Zn6Mg2SeS3Te4 (Fmm2) / DFT-HSE06 / mass density 4.591 g/cc / avg. NN distance r_NN 2.503 Å / unit-cell parameter a 8.313 Å / unit cell dimension b 8.366 Å / lattice parameter c 23.43 Å / mean separation ⟨d⟩ between selenium and its 4 closest neighbors 2.538 Å
Ac2Cd2AsPO2 (Imma) / DFT-r2SCAN / mass density 7.793 g/cc / avg. NN distance r_NN 2.601 Å / unit-cell parameter a 6.072 Å / unit cell dimension b 6.073 Å / lattice parameter c 18.88 Å / mean separation ⟨d⟩ between phosphorus and its 4 closest neighbors 2.703 Å